First-principles data

Q: What does r²SCAN+rVV10 give for a perovskite cell of 8 SrHfO3 units with 1 of its hafnium atoms replaced by cerium (relaxed to zero stress, P-1 symmetry) (remark: not checked against measurements)?
A: The maximum atomic displacement of O relative to its ideal position is 0.58 Å.

Task: estimate the r²SCAN+rVV10 result for rock-salt MgO with 2 Zr for Mg and 4 Li for Mg in 16 formula units (lowest arrangement found, stress-free, space group C2/m) (remark: not checked against measurements).
Answer: maximum atomic displacement of O relative to its ideal position 0.10 Å

Task: estimate the r²SCAN+rVV10 result for perovskite CaTiO3 with 1 Sc for Ti and 1 interstitial H in 8 formula units (lowest arrangement found, stress-free, space group P1) (remark: not checked against measurements).
Answer: maximum atomic displacement of O relative to its ideal position 0.70 Å, average H bond length 0.990 Å, smallest nearest-neighbor distance around H 0.990 Å and effective number of neighbours coordinating hydrogen 1

Q: What does r²SCAN+rVV10 give for a perovskite cell of 8 BaZrO3 units with 1 of its zirconium atoms replaced by carbon (relaxed to zero stress, R3m symmetry) (remark: not checked against measurements; its symmetry isn't settled)?
A: The maximum atomic displacement of O relative to its ideal position is 0.41 Å.

Q: What does r²SCAN+rVV10 give for perovskite BaZrO3 with 2 substitutional Sc_Zr and 1 V_O in 8 formula units (lowest-energy configuration in the search, zero-stress geometry, symmetry P4/mmm) (remark: not checked against measurements; its symmetry isn't settled)?
A: The maximum atomic displacement of O relative to its ideal position is 0.15 Å.

Q: What does r²SCAN+rVV10 give for a perovskite cell of 8 SrZrO3 units with 1 of its strontium atoms replaced by magnesium (relaxed cell with no stress, space-group Pm) (remark: not checked against measurements)?
A: The maximum atomic displacement of O relative to its ideal position is 0.78 Å.

Task: estimate the r²SCAN+rVV10 result for a perovskite cell of 8 KTaO3 units with 2 of its tantalum atoms replaced by niobium (single stress-free SQS cell, Cm) (remark: not checked against measurements).
Answer: maximum atomic displacement of O relative to its ideal position 0.01 Å